Calculated properties

Crystal  Case  Functional  Remark  Thermodynamic energy threshold E<sub>thr</sub> at 0 K [eV]
gas-phase dissociative electron attachment e⁻ + Zr(NMe2)3(O2CH) → Zr(NMe2)2(O2CH) + NMe2⁻  -  PBE0-D3(BJ)//ωB97X-D3(BJ)  not checked against measurements  3.23
gas-phase ion-pair formation e⁻ + SiMe2(OEt)2 → SiMe2(OEt)⁺ + OEt⁻ + e⁻  -  CCSD(T)//ωB97X-D3(BJ)  not checked against measurements  9.52
the gas-phase dissociative ionization e⁻ + SeCl(NEt2) → Se(NEt2) + Cl⁺ + 2 e⁻  -  CCSD(T)//ωB97X-D3(BJ)  not checked against measurements  15.43
gas-phase dissociative ionization e⁻ + YCl3(PMe3) → YCl2(PMe3)⁺ + Cl + 2 e⁻  -  r²SCAN-D4//ωB97X-D3(BJ)  not checked against measurements  10.93
gas-phase ion-pair formation e⁻ + Rh(EtCp) → Rh⁺ + EtCp⁻ + e⁻  -  CCSD(T)//ωB97X-D3(BJ)  not checked against measurements; an atom's spin-orbit lowering may be too small  8.99
the gas-phase dissociative ionization e⁻ + MnCp(CO)(CNMe) → Mn(CO)(CNMe)⁺ + Cp + 2 e⁻  CNMe: methyl isocyanide  PBE0-D3(BJ)//ωB97X-D3(BJ)  not checked against measurements; a ground state's spin is unsure  8.80
gas-phase dissociative electron attachment e⁻ + InMe2(iPr-amd) → InMe2 + iPr-amd⁻  iPr-amd: N,N'-diisopropylacetamidinato  r²SCAN-D4//ωB97X-D3(BJ)  not checked against measurements  1.72
gas-phase dissociative electron attachment e⁻ + NiH(dmamp) → NiH + dmamp⁻  dmamp: 1-dimethylamino-2-methyl-2-propoxo  PBE0-D3(BJ)//ωB97X-D3(BJ)  not checked against measurements  1.80
gas-phase dissociative ionization e⁻ + Cu(nacnac)(N2) → Cu(nacnac)⁺ + N2 + 2 e⁻  nacnac: N,N'-dimethyl-2,4-pentanediiminato  r²SCAN-D4//ωB97X-D3(BJ)  not checked against measurements  7.58
loss of neutral MgH on electron ionization of gaseous MgH(NiPr<sub>2</sub>) to leave a rearranged NiPr<sub>2</sub>⁺ cation and 2 free electrons  -  B2GP-PLYP-D3(BJ)//ωB97X-D3(BJ)  not checked against measurements  7.71
gas-phase ion-pair formation e⁻ + CoCp(vtms) → Co(vtms)⁺ (rearranged) + Cp⁻ + e⁻  vtms: vinyltrimethylsilane  r²SCAN-D4//ωB97X-D3(BJ)  not checked against measurements  8.01
the gas-phase dissociative electron attachment e⁻ + In(NH2)(NHtBu)2 → In(NH2)(NHtBu)⁻ + NHtBu  -  ωB97M-V//ωB97X-D3(BJ)  not checked against measurements  0.96
gas-phase dissociative ionization e⁻ + BMe3(OMe2) → BMe3 + Me2O⁺ + 2 e⁻  -  B2GP-PLYP-D3(BJ)//ωB97X-D3(BJ)  not checked against measurements  9.98
gas-phase dissociative ionization e⁻ + Se(NMe2)2 → Se(NMe2) + NMe2⁺ (rearranged) + 2 e⁻  -  ωB97M-V//ωB97X-D3(BJ)  not checked against measurements  7.54
gas-phase dissociative ionization e⁻ + TaCl3(OiPr)2 → TaCl2(OiPr)2 + Cl⁺ + 2 e⁻  -  r²SCAN-D4//ωB97X-D3(BJ)  not checked against measurements  17.35
gas-phase dissociative ionization e⁻ + Zr(vinyl)(NMe2)3 → Zr(vinyl)(NMe2)2⁺ + NMe2 + 2 e⁻  -  PBE0-D3(BJ)//ωB97X-D3(BJ)  not checked against measurements  8.95
gas-phase dissociative electron attachment e⁻ + CrO2(OEt)2 → CrO(OEt)2⁻ + O  -  PBE0-D3(BJ)//ωB97X-D3(BJ)  not checked against measurements; the double hybrid and the other functionals disagree  2.55
gas-phase ion-pair formation e⁻ + Al(EtCp)Me → Al(EtCp)⁺ + CH3⁻ + e⁻  -  CCSD(T)//ωB97X-D3(BJ)  not checked against measurements  8.42
gas-phase dissociative ionization e⁻ + Mg(NH2)(NHtBu) → Mg(NHtBu)⁺ (rearranged) + NH2 + 2 e⁻  -  ωB97M-V//ωB97X-D3(BJ)  not checked against measurements  10.20
gas-phase dissociative electron attachment e⁻ + Mo(acac)3 → Mo(acac)2⁻ (rearranged) + acac  acac: acetylacetonato  ωB97M-V//ωB97X-D3(BJ)  not checked against measurements; a ground state's spin is unsure  3.55
dissociative ionization channel WOCl<sub>4</sub>(thf) + e⁻ → WCl<sub>4</sub>(thf)⁺ + O + 2 e⁻ in the gas phase  thf: tetrahydrofuran  r²SCAN-D4//ωB97X-D3(BJ)  not checked against measurements  13.27
gas-phase dissociative ionization e⁻ + RhCp(C2H4) → Rh(C2H4)⁺ + Cp + 2 e⁻  -  CCSD(T)//ωB97X-D3(BJ)  not checked against measurements; a large triples correction  10.72
gas-phase dissociative electron attachment e⁻ + Hf(NiPr2)(OMe)3 → Hf(OMe)3 + NiPr2⁻  -  B2GP-PLYP-D3(BJ)//ωB97X-D3(BJ)  not checked against measurements  3.35
the gas-phase dissociative ionization e⁻ + Zr(NMe2)3(OSiH3) → Zr(NMe2)2(OSiH3)⁺ + NMe2 + 2 e⁻  -  B2GP-PLYP-D3(BJ)//ωB97X-D3(BJ)  not checked against measurements  9.40